gaseous Rh(OH)2Cl by r2SCAN-D4//ωB97X-D3(BJ) -> relative energy of the triplet state (singlet taken as zero) 6.5 kJ mol⁻¹
amorphous HfO2 with 6.7 OH per nm², reaction O-H* + Zr(NMe2)4 → O-Zr(NMe2)3* + HNMe2 (first ligand exchange), 1.19 nm² cell by ωB97M-V//r2SCAN+rVV10 (remark: r2SCAN+rVV10 missed its lab check on barriers; no saddle was found; one patch of a glass that a learned potential made; the barrier from the intact adsorbed state is unknown) -> Ea,overall incl. desorption (largest energy increase from any state to a later one) 0.88 eV
trimolybdenum silicide (Pm-3n), Ga_Mo by optB86b-vdW on r2SCAN geometries (remark: not checked against measurements) -> Ga impurity formation energy, referenced to bulk Ga and bulk Mo 1.76 eV
β-Ga2O3 (C2/m), Al on Ga's site next to Hf on Ga's site, charge +1, on the Ga site with 6 O at 1.94 to 2.07 Å by DFT-r2SCAN (remark: such values missed their lab check) -> O 1s EB(defective) − EB(pristine) in the initial-state picture for an atom 1.2 Å from the defect centre 0.55 eV, O 1s EB(defective) − EB(pristine) in the initial-state picture for an atom 1.4 Å from the defect centre 0.40 eV, initial-state O 1s core-level binding-energy shift relative to the perfect crystal, averaged over 2 atoms 2.4 Å from the defect center 0.24 eV, initial-state ΔEB(O 1s), defective minus perfect crystal, for a single atom 2.6 Å from the defect centre (lower signed value of 2 site types there) 0.41 eV, initial-state O 1s core-level shift (CLS, binding-energy scale) from pristine bulk for one atom in the shell 2.6 Å from the defect center, higher in value of the shell's 2 site classes 0.61 eV, O 1s EB(defective) − EB(pristine) in the initial-state picture for an atom 3.2 Å from the defect centre 0.13 eV
dissociation of adsorbed CoCl2 into CoCl* and Cl* on Si-terminated CoSi2(111) bearing 3.6 N(CH3)2 per nm², simulation cell of 1.12 nm² in the surface plane by rev-vdW-DF2 (remark: this method missed its lab check on clean surfaces' barriers; the layer rearranges into a higher form than its reference, and a lower one may exist) -> activation barrier relative to the adsorbed reactant 0.41 eV, reverse activation barrier from the separately adsorbed products 1.00 eV, apparent activation energy relative to the gas-phase reactant -3.02 eV, coverage-induced shift of the transition-state energy from its clean-surface value, both relative to the gas phase 0.30 eV
unmodified platinum (111), ordered monolayer of the sulfonic acid C6H6O3S (R-SO3H → RSO3* + ½ H2, R = phenyl), molecules packed at 3.75 per nm², 1 to a cell by rev-vdW-DF2 (remark: this kind of calculation missed its lab check; such tilts were far too large; includes a rearrangement of the surface) -> tail-group tilt (from surface normal) 5 deg
Al(CH3)3* → Al(CH3)2* + CH3* step on Al-terminated RuAl(100) already holding 11.2 CO* per nm², simulation cell of 1.07 nm² in the surface plane by optB88-vdW//rev-vdW-DF2 (remark: this method puts whole depositions too far uphill; it may split as it lands; the layer rearranges into a higher form than its reference, and a lower one may exist; an adsorbed state may be short-lived) -> reaction energy at infinite separation of the adsorbed species 2.25 eV
transfer of one chlorine atom from SiH3Cl* to the surface, leaving SiH3*, on CoSi(100) (Co/Si-terminated, 3.4 preadsorbed CO/nm²), simulation cell of 1.17 nm² in the surface plane by r2SCAN+rVV10//rev-vdW-DF2 (remark: the same calculation in rev-vdW-DF2 missed its lab check on clean surfaces' barriers; it may split as it lands; the barrier may be too high, as the path starts above the reactants' lowest state; the slab's lower magnetic state isn't used) -> activation barrier relative to the adsorbed reactant 0.46 eV
the gas-phase dissociation NbF5(PH3) → NbF4(PH3) + F by CCSD(T)//ωB97X-D3(BJ) (remark: not checked against measurements) -> BDE(0 K) 5.37 eV
Zr(NEtMe)4 adsorbed on bare rutile TiO2(110), coverage 0.65 per nm², intact by r2SCAN+rVV10 (remark: not checked against measurements; partly dissociated, with a bond stretched by over 18%; depends on the slab's thickness; at best metastable, as a reacted form is lower in r2SCAN+rVV10; a bond of the surface opens) -> adsorption energy (negative if bound) -1.84 eV
V_O–F pair near the orthorhombic HfO2(100)/amorphous SiO2 heterointerface, within orthorhombic-phase HfO2 at a distance of 0.7 Å from interface 1 by DFT-HSE06 (remark: one site in one model) -> net spin moment, q = -1 0.00 Bohr magnetons, shortest bond distance from the F atom, to a neighbouring Hf, charge state -1 2.126 Å, IAO partial charge on F (charge state -1) -0.50 e
interstitial fluorine in amorphous indium gallium oxide (In:Ga = 1:2), charge state -1, F⁻ ion bound to Ga (1.98 Å), In (2.17 Å) and In (2.29 Å) by DFT-r2SCAN (remark: a learned potential made the glass) -> wavenumber of the highest harmonic normal mode of the defect in a frozen host 440 cm⁻¹, net atomic charge of that F from Bader analysis -0.80 e
interstitial H near the interface of HfO2/SiO2 on Si(001) (model 2), 0.6 Å into the Si from interface 4, the lower (001) face of Si against SiO2, bonded to 1 O at charge +1, bonded to 1 Hf + 1 Si at charge -1 by DFT-HSE06 (remark: one site in one model; a metastable level; its depth differs with its charge; this method missed its lab check; includes rebonding) -> defect level for the vertical transition from charge 0 to -1, measured from the silicon valence band edge 0.90 eV, E_relax after vertical transition (0 → -1) 0.68 eV, configuration-coordinate difference ΔQ between the 0 and -1 charge states 16.6 amu^½ Å
reaction Ru(Me-amd)2(CO)2* → Ru(CH3NC(CH3)NCH2)(Me-amd)(CO)2* + H* on Ru(0001) precovered with 15.7 Zn per nm², 1.59 nm² cell, Me-amd: N,N'-dimethylacetamidinate by r2SCAN+rVV10//rev-vdW-DF2 (remark: the same calculation in rev-vdW-DF2 missed its lab check on clean surfaces' barriers) -> activation barrier relative to the adsorbed reactant 1.28 eV, apparent activation energy relative to the gas-phase reactant 0.51 eV
decomposition of adsorbed cyclo[C(CH3)(SiH)CHCHCHCH] into the adsorbates cyclo[C(CH3)(Si)CHCHCHCH] and H on ScSi(010) terminated by Sc and Si (unit cell with c < a < b) by harmonic transition-state theory on optB88-vdW//rev-vdW-DF2 (remark: the same calculation in rev-vdW-DF2 missed its lab check on barriers) -> decadic logarithm of the forward rate coefficient in s⁻¹ at 200 °C 9.1, decadic logarithm of the forward rate coefficient in s⁻¹ at 300 °C 9.9, decadic logarithm of the forward rate coefficient in s⁻¹ at 400 °C 10.4, log₁₀(k_−1/s⁻¹), reverse step, per site with θ = 1 for each reacting adsorbate, T = 300 °C 8.1
H interstitial near the interface between HfO2/SiO2 and Si0.75Ge0.25(001) strained to Si, 0.6 Å into the Si0.75Ge0.25 from interface 1, the upper (001) face of Si0.75Ge0.25 against SiO2, bonded to 2 Si at charge +1, bonded to 1 Si at charge -1 by DFT-HSE06 (remark: one site in one model) -> net spin moment, q = +1 0.00 Bohr magnetons, shortest bond distance from the H atom, to a neighbouring Si, charge state +1 1.624 Å, IAO partial charge on H (charge state +1) -0.16 e
elemental silicon (Fd-3m), Pt interstitial at the (111) CTB, q = 0, with respect to the lowest-energy site in the bulk by r2SCAN (VASP) (remark: not checked against measurements) -> site energy ΔE for 6-fold Si coordination, 0.0 Å from the central plane of the planar defect -0.205 eV, site energy ΔE for 6-fold Si coordination, 1.4 Å from the central plane of the planar defect -0.220 eV, site energy ΔE for 6-fold Si coordination, 4.5 Å from the central plane of the planar defect -0.003 eV, site energy ΔE for 6-fold Si coordination, 7.9 Å from the central plane of the planar defect 0.008 eV, site energy ΔE for 7-fold Si coordination, 8.9 Å from the central plane of the planar defect 0.273 eV
As dangling bond (backed by two Ga and one In) with O in place of the As near the interface of Al2O3 on In0.5Ga0.5As(110), lower In0.5Ga0.5As (110) face against Al2O3, interface 2, 1.0 Å into In0.5Ga0.5As by DFT-r2SCAN (remark: one site in one model; shallow levels aren't counted; a nearby site is lower; a lower state of another sort isn't counted; includes a wider rearrangement of the stack) -> stable charge state q for EF anywhere in the In0.5Ga0.5As band gap 0.00 e
ZnInGaO4 (R3m), As on O's site, ordered model, (1 Ga + 3 Zn)-coordinated O site, charge -1, no free-carrier scattering, averaged over directions by PBEsol (partly with r2SCAN force constants) + T-matrix and Boltzmann transport (remark: the same calculation in r2SCAN missed its lab check on dopants that give free carriers; the defect's scattering is probably a little low; the change in the bonds probably reaches beyond the atoms calculated; the real, disordered material conducts heat much less well) -> defect concentration nd that lowers κL by 10% at 300 K 1.6e+19 cm⁻³, defect concentration nd that lowers κL by 50% at 300 K 4.3e+20 cm⁻³
gaseous CoCp(OH2), name: aqua(cyclopentadienyl)cobalt by G0W0@ωB97X-D3(BJ)//ωB97X-D3(BJ) (remark: not checked against measurements) -> negative of the energy of occupied level 19 relative to vacuum, counted from the highest, degenerate levels grouped 26.0 eV, negative of the energy of occupied level 20 relative to vacuum, counted from the highest, degenerate levels grouped 34.3 eV
the gas-phase protolysis Al(N(CH3)2)3 + PH3 → Al(N(CH3)2)2(PH2) + HN(CH3)2 by PBE0-D3(BJ)//ωB97X-D3(BJ) (remark: the same calculation in ωB97M-V missed its lab check on activation energies) -> enthalpy of the singlet transition state relative to the separated reactants at 298 K 41.8 kJ mol⁻¹
amorphous In-Ga-Zn oxide (In:Ga:Zn = 3:2:1), O atom (bonded to 2 In, 1 Ga and 1 Zn; 3.35 Å from the defect) at an O vacancy holding one H (charge -1; as H on metal; the missing O was bonded to 2 In, 1 Ga and 1 Zn; nearest metals Ga at 1.9 Å, Zn at 2.1 Å, In at 2.2 Å, In at 2.4 Å and In at 3.6 Å) by HSE06 on r2SCAN geometries (remark: such values missed their lab check; a learned potential made the glass; it may ionize in a larger cell; metals trap two of the electrons, and in HSE06 such forms are almost never as stable as charge +1) -> electric quadrupole coupling constant C_Q of the O-17 nucleus 1.69 MHz
the gas-phase dissociative electron attachment e⁻ + NbPhF4 → NbPhF3⁻ + F by r2SCAN-D4//ωB97X-D3(BJ) (remark: not checked against measurements; a ground state's spin is unsure) -> thermodynamic energy threshold E_thr at 0 K 4.32 eV
near-interface V_O–H complex for SiO2 on Si0.75Ge0.25(001) pseudomorphically strained to Si, within non-crystalline SiO2, 5.6 Å from interface no. 1 by DFT-r2SCAN (remark: one site in one model; shallow levels aren't counted) -> most stable defect charge state with the Fermi energy at the valence-band maximum of Si0.75Ge0.25 1 e, q(EF = E_CBM), Si0.75Ge0.25 0.00 e
second intermediate species formed as HCl splits the vanadium–oxygen bond of VO(OH)2-OVO(OH)2 (a cluster mimicking V2O5) in aqueous solution, 3 further explicit waters, etchant at 1 mol/L, its parts already together, a path on which the metal first binds the new group; at this point: with the bond whole and a new group other than water on the metal by ωB97M-V/SMD//B3LYP-D4 -> Wiberg bond index (WBI) for the V-O bond to the departing group 0.67, IAO atomic charge at the V centre 1.33 e, IAO-derived partial atomic charge on the O being displaced -0.80 e, bond order (Wiberg) of the new V–Cl linkage 0.68
non-crystalline In-Zn oxide of metal composition In:Zn = 1:2, O atom (neighbours Zn at 1.93 Å (which has 4 O), Zn at 1.96 Å (4 O), In at 2.16 Å (6 O), Zn at 2.28 Å (5 O); 3.98 Å from the defect) at an O vacancy (charge 0; the missing O was bonded to 1 In and 3 Zn; nearest metals Zn at 1.5 Å, Zn at 1.7 Å, Zn at 1.8 Å, In at 2.8 Å and In at 2.9 Å), broadening width 1 eV, energies corrected to reproduce the experimental peak in ZnO by LAK with a full core hole on r2SCAN geometries (remark: such values missed their lab check; a learned potential made the glass) -> O K-edge XANES onset energy at σ = 0.25 Mb 531.79 eV, O K-edge XAS intensity-weighted average energy (IWAE, 528–548 eV) 538.37 eV, energy position E_max of the only O K-edge XAS maximum 533.8 eV
non-crystalline In-Zn oxide of metal composition In:Zn = 1:5, O atom (bonded to 1 In and 3 Zn; 2.85 Å from the defect) at an O vacancy (charge 0; the missing O was bonded to 4 Zn; nearest metals Zn at 1.7 Å, Zn at 1.8 Å, Zn at 1.9 Å, Zn at 2.1 Å and Zn at 3.2 Å) by DFT-r2SCAN (remark: not checked against measurements; a learned potential made the glass; it may ionize in a larger cell; with the core hole its sign may differ) -> initial-state O 1s core-level binding energy shift relative to the O average in the defect-free film 0.20 eV, initial-state oxygen 1s core-electron binding energy minus that of the same atom without the defect 0.14 eV
clean (100)-oriented TiN surface, surface Ti atom (bonded to H and 5 N; 0.1 Å above the adsorbate-free surface's top heavy atom) beside the adsorbed product of the step N2H4 → NHNH2* + H* (N2H4 dissociates at a bond to H), adsorbed at an areal density of 0.86/nm² by PBEsol ΔSCF on r2SCAN+rVV10 geometries (remark: its lab check passed, but had no case like this; the program warned about the relaxation's electronic state; its calibration, in a metal, may not carry over; the product may have lower forms) -> Ti 2p3/2 binding energy (referenced to the Fermi level, calibrated to one measured line) 454.90 eV
α-cristobalite SiO2(101) with 4.9 single silanols per nm², band of the bend of OH bonded to Si (mixed with the Si-O stretch of OH bonded to Si; motion of the slab's own bonds; the higher in wavenumber of 2 such; 2 modes per cell) at the reacting site before the step O-SiMe3* + MoO2Cl2 → O-MoO2Cl* + SiMe3Cl (earlier: SiMe3(NMe2) binds at O-H and loses NMe2 as HNMe2), 1.6 nm² cell by DFT-PBEsol (remark: such values missed their lab check in r2SCAN+rVV10) -> mean harmonic wavenumber weighted by IR intensity 978 cm⁻¹
tetragonal (P42/nmc) ZrO2 with La on 12.5% of the cation sites and Mo on 6.25% of the cation sites, stress-free, one quasi-random Zr26La4Mo2O64 cell by r2SCAN+rVV10 (remark: the tetragonal cell is distorted, and is tetragonal only on average) -> theoretical density 6.090 g/cm^3, effective infrared-active mode frequency 207 cm⁻¹
aqueous cleavage of the Si-As bond of SiF3-AsH2 (a cluster model of arsenic-doped silicon) by F⁻, explicit solvation by 3 further H2O, 1 mol dm⁻³ etchant, by an associative mechanism by LC-ωPBE-D3(BJ)/SMD//B3LYP-D4 (remark: this method missed its lab check; no saddle was found, so a constrained structure stands in for it) -> first transition-state free energy referenced to the reactants at infinite separation (silicon–fluorine bond formation, 25 °C) 33.3 kJ mol⁻¹
amorphous In-Ga oxide (In:Ga = 1:5), O atom (bonded to 1 In and 2 Ga; 3.66 Å from the defect) at an O vacancy (charge +2; the missing O was bonded to 3 Ga; nearest metals Ga at 1.8 Å, Ga at 2.0 Å, Ga at 2.3 Å, Ga at 2.5 Å and Ga at 3.2 Å) by DFT-r2SCAN (remark: not checked against measurements; a learned potential made the glass; includes a lasting rearrangement of the glass; without the cell's charged background, about 0.2 eV higher per unit of positive charge; with the core hole its sign may differ) -> initial-state O 1s core-level binding energy shift relative to the O average in the defect-free film -0.43 eV, initial-state oxygen 1s core-electron binding energy minus that of the same atom without the defect -0.20 eV